Simulation summary

AlPtZr2 (Amm2, No. 38) | r2SCAN meta-GGA | ρλ figure of merit along the worst transport axis 19.1 ×10⁻¹⁶ Ω m²
Bi5InMg6 (P-1, No. 2) | r2SCAN+rVV10 | ρλ figure of merit along the worst transport axis 45.2 ×10⁻¹⁶ Ω m²